| Crystal | Case | Method | Remark | Static permittivity perpendicular to c (at fixed strain) | Static permittivity along c (at fixed strain) |
|---|---|---|---|---|---|
| wurtzite AlN co-doped with Zn on 4.17% of cation sites and O on 4.17% of anion sites | stress-free, one quasi-random Al46Zn2N46O2 cell | GGA-PBEsol | - | 8.35 | 9.85 |
| wurtzite Al0.67Sc0.33N alloyed with Y at 16.7% of the cation sites | (0001) film at -3% biaxial strain, one quasi-random Al24Sc16Y8N48 cell | GGA-PBEsol | not checked against measurements | 11.07 | 14.29 |
| wurtzite Al0.75Sc0.25N alloyed with Ga at 16.7% of the cation sites | (0001) film at -1% biaxial strain, one quasi-random Al28Sc12Ga8N48 cell | r²SCAN | not checked against measurements | 9.24 | 11.52 |
| wz-AlN:Mg,Ta with 16.7% Mg and 8.33% Ta as percentages of all cation sites | (0001) film at -1% biaxial strain, one quasi-random Al36Mg8Ta4N48 cell | DFT-LDA | not checked against measurements | 8.73 | 10.55 |
| wurtzite AlN with Si on 12.5% of the cation sites and compensating vacancies on 4.17% of the cation sites | stress-free, one quasi-random Al40Si6N48 cell | GGA-PBEsol | - | 8.48 | 10.18 |
| wz-AlN:Mg,Ti with 16.7% Mg and 16.7% Ti as percentages of all cation sites | (0001) film at -2% biaxial strain, one quasi-random Al32Mg8Ti8N48 cell | r2SCAN+rVV10 | not checked against measurements | 9.08 | 10.88 |
| hafnium-doped wurtzite Al0.67Sc0.33N (6.25% of the cation sites) with 2.08% compensating cation vacancies | stress-free, one quasi-random Al28Sc16Hf3N48 cell | r²SCAN | - | 9.81 | 14.22 |
| wurtzite AlN with Sc on 16.7% of the cation sites | (0001) film at +3% biaxial strain, one quasi-random Al40Sc8N48 cell | GGA-PBEsol | not checked against measurements | 9.65 | 13.67 |
| wurtzite AlN with Zn on 8.33% of the cation sites and Zr on 8.33% of the cation sites | (0001) film at +1% biaxial strain, one quasi-random Al40Zn4Zr4N48 cell | GGA-PBEsol | not checked against measurements | 9.56 | 12.96 |
| wurtzite GaN alloyed with La at 4.17% of the cation sites | stress-free, one quasi-random Ga46La2N48 cell | GGA-PBEsol | not checked against measurements | 10.95 | 12.16 |
| wurtzite GaN alloyed with Sc at 25% of the cation sites | (0001) film at -2% biaxial strain, one quasi-random Ga36Sc12N48 cell | r2SCAN+rVV10 | not checked against measurements | 10.03 | 11.65 |
| wurtzite Ga0.75Sc0.25N with Al on 8.33% of the cation sites | stress-free, one quasi-random Ga32Sc12Al4N48 cell | r²SCAN | not checked against measurements | 10.30 | 12.50 |
| wurtzite AlN alloyed with La at 16.7% of the cation sites | (0001) film at +3% biaxial strain, one quasi-random Al40La8N48 cell | r²SCAN | not checked against measurements | 12.04 | 13.68 |
| hafnium-doped wurtzite GaN (6.25% of the cation sites) with 2.08% compensating cation vacancies | stress-free, one quasi-random Ga44Hf3N48 cell | HSE | not checked against measurements | 9.66 | 10.99 |
| wurtzite AlN alloyed with Cr at 33.3% of the cation sites | stress-free, one quasi-random Al32Cr16N48 cell | HSE | the cell is held, and may deform if free | 21.52 | 12.45 |
| wurtzite GaN with Ca on 8.33% of the cation sites and Ta on 4.17% of the cation sites | stress-free, one quasi-random Ga42Ca4Ta2N48 cell | r²SCAN | not checked against measurements | 10.29 | 11.45 |
| wurtzite AlN alloyed with Er at 8.33% of the cation sites | stress-free, one quasi-random Al44Er4N48 cell | r²SCAN | - | 8.34 | 10.12 |
| wurtzite ZnO alloyed with Ca at 16.7% of the cation sites | stress-free, one quasi-random Zn40Ca8O48 cell | HSE | not checked against measurements | 8.02 | 9.47 |
| wurtzite GaN with Yb on 16.7% of the cation sites | stress-free, one quasi-random Ga40Yb8N48 cell | DFT-LDA | not checked against measurements | 10.36 | 12.08 |
| wurtzite Al0.75Sc0.25N alloyed with Ga at 25% of the cation sites | stress-free, one quasi-random Al24Sc12Ga12N48 cell | r2SCAN+rVV10 | - | 9.50 | 12.00 |
| wurtzite Al0.83Sc0.17N alloyed with Gd at 4.17% of the cation sites | stress-free, one quasi-random Al38Sc8Gd2N48 cell | r2SCAN+rVV10 | - | 9.04 | 11.27 |
| wurtzite GaN alloyed with Lu at 50% of the cation sites | stress-free, one quasi-random Ga24Lu24N48 cell | r2SCAN+rVV10 | not checked against measurements | 10.83 | 14.44 |
| wurtzite AlN alloyed with Sb at 33.3% of the cation sites | stress-free, one quasi-random Al32Sb16N48 cell | r2SCAN+rVV10 | the gap is narrow, which makes responses unsure; linear only in small fields | 25.22 | 28.16 |
| wz-AlN:Li,Si with 12.5% Li and 25% Si as percentages of all cation sites | stress-free, one quasi-random Al30Si12Li6N48 cell | HSE | - | 8.18 | 9.59 |